First-principles data

We ran PBEsol on HSE06 geometries on Y on Hf's site next to interstitial Cu in monoclinic HfO2 (space group P21/c) (charge -1, spin 1/2, about C1 symmetry, nucleus: Hf with 7 O at 2.02 to 2.32 Å and 1 Cu at 2.57 Å, 2.57 Å from the atom with the most spin) (remark: hardly checked against measurements for such a metal; this charge is never the stable one; the orbital term is left out, and may be large; the isotropic part lacks core polarization) and found that its Hf-177 isotropic HFCC is 24.9 MHz and its dipolar ¹⁷⁷Hf hyperfine coupling constant T (A∥ = a_iso + 2T) is 7.03 MHz.